Computed values

r2SCAN meta-GGA run on AgAuS₄ (P2/c, #13), at 300 K finished: median heat-carrier speed in the least thermally conductive direction = 1.2 km/s, median lifetime of heat-carrying phonons along the direction of lowest thermal conductivity = 36 ps
r2SCAN meta-GGA run on Dy2S3 (Pnma) finished: one-dimensional rms displacement of Dy atoms at 298 K = 0.081 Å, one-dimensional rms displacement of S atoms at 298 K = 0.082 Å
r2SCAN meta-GGA run on Li₂CdZrF₈ (I4̄, #82), at 300 K finished: frequency at 50% cumulative lattice thermal conductivity for 100 nm grains = 56 cm^-1, frequency at 90% cumulative lattice thermal conductivity for 100 nm grains = 215 cm^-1
r2SCAN meta-GGA run on Sr₃SmRhO₆ (R3̄c, #167) finished: average on-site IFC (Sr) = 115 N/m, average on-site IFC (Sm) = 293 N/m, average on-site IFC (Rh) = 469 N/m, average on-site IFC (O) = 150 N/m